Calculated properties

DFT (PBEsol) gives CaNiGe (P4/nmm) a near-Fermi-level density of states (DOS, window half-width ≈ 0.2 eV) of 0.716 states/eV per atom.
optB88-vdW predicts that FeNi<sub>3</sub>S<sub>4</sub> (#215) has a near-Fermi-level density of states (DOS, window half-width ≈ 0.2 eV) of 0.612 states/eV per atom, a spin polarization near the Fermi level of 47.59 % and a maximum local spin moment of 0.813 Bohr magnetons.